compound, space group, system, observed, method, remark, result
Ga2AsCl, Pmn21, +1% equibiaxial strain in (001), -, PET-MAD-S 1.6 (machine-learned potential), -, "energy relative to the unstrained cell 0.699 meV/atom; mean in-plane stress, positive in tension 0.401 GPa"
LaTbFeO4, Cmc21, -, -, PBE+U, -, formation energy -3.12 eV per atom
RuTiSr2O6, P4/mmm, "+1.5% shear, axes [100] and [001]", -, PBE, -, mean distance to the nearest neighbour 2.119 Å; shortest distance from Sr to its first shell of neighbours 2.752 Å; longest distance from Sr to its first shell of neighbours 2.849 Å
rock-salt PbTe, Fm-3m, -, "smallest direct gap = 0.32 eV (rocksalt, 300 K, direct)", HSEsol, -, calculated smallest direct gap 1.154 eV
Zn2As2O7, C2/m, "uniaxially strained by +2% along [010], zero transverse strain", -, PBE, -, mean electron effective mass 0.26 electron masses
In5AuNi2Pd2, Pm, -2% equibiaxial strain in (001), -, PBE, doubtful, density of states within about 0.2 eV of the Fermi level 0.412 states/eV per atom
AgAuPt2, P2/m, -, -, revPBE, -, formation energy -0.01 eV per atom
InMo3Te3, P63/m, +0.5% equibiaxial strain in (11-20), -, PBEsol, -, strain normal to the (11-20) plane -0.466 %
NbBGe2, R3m, -, -, PBE, -, formation energy 0.15 eV per atom
Fe3Co3Ga2C, P4mm, -, -, PBEsol, -, net magnetic moment 0.81 μB per atom
Nb5TaN6, Pmm2, -1% equibiaxial strain in (100), -, PBEsol, -, longest distance from Ta to its first shell of neighbours 2.203 Å; strain normal to the (100) plane 0.649 %
Zn4Cu4AsP3, P-43m, -, -, PBE, -, density 5.993 g/cm³; mean distance to the nearest neighbour 2.462 Å; lattice constant a 5.743 Å; mean distance from the Cu site to its 10 nearest neighbours 2.719 Å
K3BiO3, P213, -0.75% biaxial strain in the (111) plane, -, PBEsol, -, calculated smallest direct gap 3.344 eV
ZnCdMg2O4, C2/m, +2% equibiaxial strain in (100), -, PBEsol, -, longest distance from Mg to its first shell of neighbours 2.246 Å; strain normal to the (100) plane -1.494 %
Al3GaAs3Sb, Ima2, -, -, HSE06, doubtful: it includes the strain energy of another functional's geometry, energy relative to the R3m order 2.930 meV/atom
Nb2Ta2TiHfC6, P3m1, +2.4% axial strain in the [0001] direction, -, PBEsol, -, lattice constant a 3.130 Å; lattice constant c 15.76 Å; density 10.51 g/cm³; mean distance to the nearest neighbour 2.223 Å; shortest distance from Nb to its first shell of neighbours 2.232 Å; longest distance from Nb to its first shell of neighbours 2.243 Å